| Crystal | System | Functional | Remark | Result |
|---|---|---|---|---|
| bare W(110) | reaction SiMe3(NEt2) → C7H18NSi* + H* (by C-H scission; SiMe3(NEt2) = (diethylamino)trimethylsilane), 1.13 nm² cell | rev-vdW-DF2//r²SCAN+rVV10 | not checked against measurements | reaction energy (from the separated reactants to the adsorbed products, with the surface annealed) -1.89 eV |
| amorphous In-Zn-O with In:Zn = 1:3 | Zn atom (bonded to 5 O; 3.42 Å from the defect) at an O vacancy holding two H (charge 0; as two H on metals; the missing O was bonded to 1 In and 3 Zn; nearest metals Zn at 1.9 Å, Zn at 2.1 Å, Zn at 2.2 Å, In at 2.3 Å and Zn at 3.0 Å) | r2SCAN | not checked against measurements; a learned potential made the glass; with the core hole its sign may differ | initial-state Zn 1s binding-energy shift (relative to its element's mean in the defect-free film) -0.28 eV; initial-state Zn 1s binding-energy shift (relative to the same atom without the defect) 0.02 eV |
| rutile-phase TiO2 containing 1 Al and 1 Sb in place of Ti atoms per 8 formula units | lowest-energy configuration found, zero stress, space group Imm2, ideal rutile axes a ≤ b | PBEsol on r²SCAN+rVV10 geometries | not checked against measurements | mean Born effective charge of Ti along a 5.76 e; mean Born effective charge of Ti along b 5.76 e; mean Born effective charge of Ti along c 7.10 e; mean Born effective charge of Sb along a 5.88 e; mean Born effective charge of Sb along b 5.88 e; mean Born effective charge of Sb along c 5.16 e |
| bare Mo(110) | reaction [C5H7O2]* + MoCl5 → Cl* + [C5H7O2]MoCl4* at a full inhibitor layer of acetylacetone (enol) (bound by Hacac → C5H7O2* + ½ H2; 3.3 per nm²), 1.54 nm² cell, gas at 10 Pa | transition-state theory on rev-vdW-DF2//r²SCAN+rVV10 | not checked against measurements; each molecule is taken to wait as the bound ion; from a constrained structure, not a true saddle; the adsorbed precursor is ionized, so this holds only at about one per cell; the product can fall back, so it assumes a further step that takes 1 s; with estimated vibrations | log10 of the net rate per site in s⁻¹, ignoring competing reactions (250 °C) -4.2; log10 of the net rate per site in s⁻¹, ignoring competing reactions (400 °C) -6.1; log10 of the net rate per site in s⁻¹, ignoring competing reactions (550 °C) -7.6 |
| rubidium–tungsten neutral-atom pair in isolation | interaction energy as a fraction of the bare internuclear repulsion, lowest state identified | scalar-relativistic r²SCAN | not checked against measurements | screening function (0.35 Å apart) 0.0825; screening function (0.4 Å apart) 0.0647; screening function (0.45 Å apart) 0.0513; screening function (0.5 Å apart) 0.0407; screening function (0.6 Å apart) 0.0256; screening function (0.7 Å apart) 0.0169 |
| Σ21(541)[-111] STGB in fcc Cu | - | r2SCAN | - | radius of the largest interstitial hole, to the nearest nucleus 1.99 Å |
| β-Si3N4(0001) surface with 6.0 F atoms and 6.0 NH groups per nm² | etch step (*N)2(*NH)SiF + HF(g) → (*N)2SiF2···*NH2 (HF adding across the Si-N back bond (to *NH)), periodic slab with a lateral area of 1.50 nm² | r²SCAN+rVV10 | charges from the smooth valence density | total Bader charge of the atoms that came from the gas (at the transition state) -0.19 e; total Bader charge of the atoms that came from the gas (with the products adsorbed) -0.33 e |
| fluorinated bixbyite In2O3(111), with 3.4 F per nm² | top In atom (originally bonded to 3 O and 3 F) carrying 1 I (the surface has 1 F fewer), 1.78 nm² cell | r²SCAN+rVV10 | - | Bader charge of the In atom 1.90 e; outward displacement of the In atom 0.03 Å; length of the In atom's shortest bond to the surface 2.09 Å; number of the In atom's remaining bonds to the surface 5 |
| gaseous Mg(NMe2)2 | name: bis(dimethylamido)magnesium | binary-encounter-Bethe (BEB) theory on Hartree-Fock orbitals with an ωB97M-V threshold | not checked against measurements | electron-impact ionization rate coefficient (Maxwellian electrons, kT = 2 eV) 1.3e-15 m³/s; electron-impact ionization rate coefficient (Maxwellian electrons, kT = 3 eV) 6.8e-15 m³/s; electron-impact ionization rate coefficient (Maxwellian electrons, kT = 5 eV) 3.3e-14 m³/s; electron-impact ionization rate coefficient (Maxwellian electrons, kT = 10 eV) 1.5e-13 m³/s |
| tetragonal (P42/nmc) ZrO2 with Fe on 12.5% of the cation sites and compensating vacancies on 3.12% of the O sites | stress-free, one quasi-random Zr28Fe4O62 cell | HSE06 on r²SCAN+rVV10 geometries | the same calculation in r2SCAN+rVV10 missed its lab check; the tetragonal cell is distorted, and is tetragonal only on average | energy relative to the polar Pca21 phase -18.7 meV per formula unit |
| tetragonal TiSrO3 | aluminum atom occupying a titanium lattice site (Al_Ti), +1 charge state, S = 1, near-C1 symmetry | HSE06 | some of the distortion may be the host's own | net spin on all the Al atoms -0.02 electrons; net spin on all the O atoms 2.12 electrons; net spin on all the Sr atoms -0.02 electrons; net spin on all the Ti atoms -0.08 electrons |
| fluorinated wz-ZnO(10-10) (11.9 F/nm²) with adsorbed MoO2Cl2 | coverage 0.75 per nm², reacted: split into MoO2Cl (on F, O and Zn) and Cl (on Zn), 1 Mo-Cl bond opened | r²SCAN+rVV10 | not checked against measurements; the surface is metastable, as it has a lower form; other products may be lower | reactive adsorption energy from the gas (negative if exothermic) -1.87 eV |